First-principles data

formula & functional & remark & result \\
\hline
BaO-terminated BaZrO$_3$(001)–Ir(111) interface & r²SCAN+rVV10 with HSE06 band edges & - & Schottky barrier Φ$_n$ 2.44 eV \\
interface between a-Y$_{0.7}$Lu$_{0.3}$O$_{1.5}$ and GaN & r²SCAN with hybrid band edges & a learned potential made the glass; this method failed a lab check: barrier for electrons & conduction-band offset ΔE$_c$ (barrier for electrons) 1.356 eV \\